| crystal | system | functional | remark | result |
|---|---|---|---|---|
| 4H-SiC | (B_Si + Va_Si) complex, lowest-energy structure taken separately for each charge | r2SCAN meta-GGA | the spin is unsure; the pair may not be bound; not checked against measurements | lowest eigenvalue of the elastic dipole tensor in charge state -2, with the Fermi level at the VBM (positive for lattice expansion) -9.8 eV; middle eigenvalue of the elastic dipole tensor, charge state -2, E_F at the valence band maximum (positive for lattice expansion) -4.7 eV; P_1 in the -2 charge state for E_F = E_v (elastic dipole principal values ordered P_1 ≥ P_2 ≥ P_3, positive for dilatation of the crystal) -0.3 eV |
| corundum (Al2O3) | point defect Re_Al, charge +1, spin 3/2, about C3 symmetry, nucleus: Al with 6 O at 1.85 to 1.98 Å, 3.53 Å from the atom with the most spin, mean of 3 alike | PBEsol on HSE06 geometries | - | integrated spin magnetization in the atom's Voronoi volume 0.005 electrons |
| cleavage of Si3H8* into SiH3SiH2SiH2* + H* on a CoSi2(111) slab terminated by Si and pre-covered by 1.3 diisopropylacetamidinate per nm² | 1.49 nm² cell, iPr-amd: N,N'-diisopropylacetamidinate | rev-vdW-DF2 | this method missed its lab check on clean surfaces' barriers | barrier height from the adsorbed reactant to the transition state 0.57 eV; activation barrier for the back reaction starting from separately adsorbed products 1.53 eV; E_TS relative to the gas-phase reactant 0.17 eV |
| Ga-As bond oxidation in an aqueous medium with Cl2 as the oxidizing agent (GaAs represented by a Ga(OH)2(H2O)-AsH2 cluster) | multistep oxidation in 1 M etchant with 3 extra explicit solvent waters | r2SCAN-D4/SMD//B3LYP-D4 | this method missed its lab check; the change with temperature is unreliable; rough, as its top isn't a saddle; the metal has fewer neighbors than in many solids, so may react far more easily than its film; the metal may hold too few waters; ωB97M-V's barriers on metals are below measured ones | log₁₀(k_TST/s⁻¹) per bond (80 °C, [etchant] = 1 M) 9.1 |